| Formula | Symmetry | Case | Theory | Remark | Result |
|---|---|---|---|---|---|
| Ga₂Mn₂Sc₂C | C2/m, #12 | (100) surface, slab thickness = 4.3 Å | r2SCAN | doubtful: the reference from which the result counts may be unsound | surface energy 1.5 J/m2 |
| ordered Sr₂Al₁.₅Ga₁.₅ | Amm2, #38 | - | BLYP | - | density of states within about 0.4 eV of the Fermi level 0.617 states/eV per atom |
| Al₃Cu₂Ba | P6/mmm, #191 | Alᵢ (q = 0) defect, 36 atoms per supercell, pure elements as reference | r2SCAN | doubtful: a label or description may not fit the structure that was computed | formation energy 1.7 eV |
| La₄Si₃ | I4̄3d, #220 | V(Si) (q = 0) defect, 28-atom cell, La-rich growth conditions | HSE06 | doubtful: it includes the strain energy of another functional's geometry | formation energy 0.4 eV |
| Al₅RuW₂ | P4/mmm, #123 | - | v2-sregTM | - | density of states within about 0.4 eV of the Fermi level 0.561 states/eV per atom |
| CsSc3Cu2Te6 | C2/m | neutral Sc vacancy (6-fold site), 36-atom cell, from the pure elements | HSE06 | doubtful: it includes the strain energy of another functional's geometry | formation energy 5.9 eV |
| Ga₂In₂S₃Se | R3m, #160 | V(In) (q = 0) defect (site 2 of 2), 32 atoms per supercell, pure elements as reference | r2SCAN+D4 | - | formation energy 3.1 eV |
| MnTl₂GeCl₆ | R3̄, #148 | (101̄0) surface, slab thickness = 8.3 Å | PBEsol | not the ground state | mean distance to the nearest neighbour 2.480 Å; distance between the film's outermost nuclei 9.002 Å; shortest distance between two atoms 2.277 Å |